{"compound": "the reaction Co(Me-amd)2* → Co(CH3NC(CH2)NCH3)(Me-amd)* + H* on Si-terminated CoSi2(111) precovered with 5.4 CH3 per nm²", "system": "1.49 nm² cell, Me-amd: N,N'-dimethylacetamidinate", "method": "harmonic transition-state theory on r2SCAN+rVV10//rev-vdW-DF2", "remark": "the same calculation in rev-vdW-DF2 missed its lab check on clean surfaces' barriers; the surface itself rearranges; an adsorbed state may be short-lived; may be too fast, as any rise to the separated fragments isn't counted; may be bound too weakly, as this method favours another spin", "lg(k_fwd/s⁻¹) at 200 °C": -3.9, "lg(k_fwd/s⁻¹) at 300 °C": -1.1, "lg(k_fwd/s⁻¹) at 400 °C": 0.9}
{"compound": "the reaction AlI4* → AlI3* + I* on Al/Cu-terminated η2-CuAl(001) (axes b < c < a)", "method": "harmonic transition-state theory on optB88-vdW//rev-vdW-DF2", "remark": "the same calculation in rev-vdW-DF2 missed its lab check on barriers", "lg(k_fwd/s⁻¹) at 200 °C": 11.8, "lg(k_fwd/s⁻¹) at 300 °C": 11.9, "lg(k_fwd/s⁻¹) at 400 °C": 11.9, "log10(k_rev/s⁻¹) at 300 °C, per site at unit coverages": 11.1}
{"compound": "elementary step HCOOH(ad) → COOH(ad) + H(ad) on acac-modified Ir(111) (ligand density 1.9 nm⁻²)", "system": "1.61 nm² cell, acac: acetylacetonate", "method": "harmonic transition-state theory on rev-vdW-DF2", "remark": "this method missed its lab check on clean surfaces' barriers", "lg(k_fwd/s⁻¹) at 200 °C": 7.2, "lg(k_fwd/s⁻¹) at 300 °C": 7.9, "lg(k_fwd/s⁻¹) at 400 °C": 8.4, "log10(k_rev/s⁻¹) at 300 °C, per site at unit coverages": 0.4}
{"compound": "the reaction Rh(acac)3* → Rh(acac)2* + acac* on Rh(211) precovered with 1.1 acac per nm²", "system": "1.78 nm² cell, acac: acetylacetonate", "method": "harmonic transition-state theory on optB88-vdW//rev-vdW-DF2", "remark": "the same calculation in rev-vdW-DF2 missed its lab check on clean surfaces' barriers; DFT didn't follow the whole path; may be too fast, as any rise to the separated fragments isn't counted", "lg(k_fwd/s⁻¹) at 200 °C": -0.6, "lg(k_fwd/s⁻¹) at 300 °C": 1.9, "lg(k_fwd/s⁻¹) at 400 °C": 3.6}
{"compound": "the reaction Ni(CH2CHCH2)2* → Ni(CH2CHCH2)(CH2CCH2)* + H* on Ni-terminated δ-Ni2Si(100) (axes b < a < c) precovered with 13.4 Si per nm²", "system": "1.05 nm² cell", "method": "harmonic transition-state theory on optB88-vdW//rev-vdW-DF2", "remark": "the same calculation in rev-vdW-DF2 missed its lab check on clean surfaces' barriers; the surface itself rearranges; the barrier may be far too high, as the path may not begin at the reactant's lowest pose; DFT didn't follow the whole path; may be too fast, as any rise to the separated fragments isn't counted", "lg(k_fwd/s⁻¹) at 200 °C": -1.7, "lg(k_fwd/s⁻¹) at 300 °C": 0.7, "lg(k_fwd/s⁻¹) at 400 °C": 2.4}
{"compound": "reaction Zn(iPr-amd)(C2H5)* → Zn(iPr-amd)* + C2H5* on Co(0001)", "system": "iPr-amd: N,N'-diisopropylacetamidinate", "method": "harmonic transition-state theory on RPBE//rev-vdW-DF2", "remark": "the reactant is unbound in this method, so this means little", "lg(k_fwd/s⁻¹) at 200 °C": 4.9, "lg(k_fwd/s⁻¹) at 300 °C": 6.1, "lg(k_fwd/s⁻¹) at 400 °C": 7.0}
{"compound": "the reaction Ru(dmpd)2* → Ru(CH3C(CH)CHC(CH2)CH3)(dmpd)* + H* on Ru(0001) precovered with 1.3 dmpd per nm²", "system": "1.59 nm² cell, dmpd: 2,4-dimethylpentadienyl", "method": "harmonic transition-state theory on optB88-vdW//rev-vdW-DF2", "remark": "the same calculation in rev-vdW-DF2 missed its lab check on clean surfaces' barriers; may be too fast, as any rise to the separated fragments isn't counted", "lg(k_fwd/s⁻¹) at 200 °C": 11.0, "lg(k_fwd/s⁻¹) at 300 °C": 11.5, "lg(k_fwd/s⁻¹) at 400 °C": 11.9}
{"compound": "reaction Al(acac)Cl2* → AlCl2* + acac* on Al/Cu-terminated θ-CuAl2(101)", "system": "acac: acetylacetonate", "method": "harmonic transition-state theory on optB88-vdW//rev-vdW-DF2", "remark": "the same calculation in rev-vdW-DF2 missed its lab check on barriers; DFT didn't follow the whole path", "lg(k_fwd/s⁻¹) at 200 °C": 10.3, "lg(k_fwd/s⁻¹) at 300 °C": 11.1, "lg(k_fwd/s⁻¹) at 400 °C": 11.7, "log10(k_rev/s⁻¹) at 300 °C, per site at unit coverages": 12.5, "log10 of the reactive sticking coefficient at 300 °C": 0.0}
{"compound": "the reaction SiH(CH3)3* → Si(CH3)3* + H* on Pt(111)", "method": "harmonic transition-state theory on rev-vdW-DF2", "remark": "this method missed its lab check on barriers; the path may rise further; it probably has a faster way to split; only an estimate, as no saddle converged", "lg(k_fwd/s⁻¹) at 200 °C": 6.0, "lg(k_fwd/s⁻¹) at 300 °C": 6.9, "lg(k_fwd/s⁻¹) at 400 °C": 7.6, "log10(k_rev/s⁻¹) at 300 °C, per site at unit coverages": -5.8, "log10 of the reactive sticking coefficient at 300 °C": -3.9}
{"compound": "SiH2Cl2* → SiHCl2* + H* step on Si-terminated NbSi2(10-12) at a CH3 precoverage of 7.8 nm⁻²", "system": "1.53 nm² cell", "method": "harmonic transition-state theory on RPBE//rev-vdW-DF2", "remark": "the surface itself rearranges; it may split as it lands; the layer rearranges into a higher form than its reference, and a lower one may exist; may include a further rebuilding of the surface; the barrier may be far too high, as the top wasn't joined to the reactant; no saddle, as the path falls straight to the products; the reactant is unbound in this method, so this means little", "lg(k_fwd/s⁻¹) at 200 °C": -8.4, "lg(k_fwd/s⁻¹) at 300 °C": -5.1, "lg(k_fwd/s⁻¹) at 400 °C": -2.8}
{"compound": "dissociation of adsorbed Al(CH3)2 into adsorbed Al(CH3) and CH3 on the Al-terminated (110) surface of D0₂₃ ZrAl3", "method": "harmonic transition-state theory on RPBE//rev-vdW-DF2", "lg(k_fwd/s⁻¹) at 200 °C": 12.7, "lg(k_fwd/s⁻¹) at 300 °C": 12.7, "lg(k_fwd/s⁻¹) at 400 °C": 12.7, "log10(k_rev/s⁻¹) at 300 °C, per site at unit coverages": 9.8}
{"compound": "splitting of surface-bound SiH3CH3 into adsorbed SiH2CH3 and one hydrogen adatom on the silicon-terminated (110) face of Mo3Si precovered with 17.7 fluorine atoms per square nanometer", "system": "1.35 nm² cell", "method": "harmonic transition-state theory on r2SCAN+rVV10//rev-vdW-DF2", "remark": "the same calculation in rev-vdW-DF2 missed its lab check on clean surfaces' barriers; the surface itself rearranges; the layer rearranges into a higher form than its reference, and a lower one may exist", "lg(k_fwd/s⁻¹) at 200 °C": -20.4, "lg(k_fwd/s⁻¹) at 300 °C": -14.9, "lg(k_fwd/s⁻¹) at 400 °C": -11.0, "common logarithm of the reaction probability per surface collision from the gas phase at 300 °C, layer blocking not included": -27.7}